Computed values

hexagonal CdZnSi (P-6m2, No. 187), under 12 GPa
functional: GGA-PBEsol
N(E) within ~0.2 eV of EF: 0.336 states/eV per atom

SbVC2 (P63mc)
functional: revPBE
N(E) within ~0.2 eV of EF: 0.586 states/eV per atom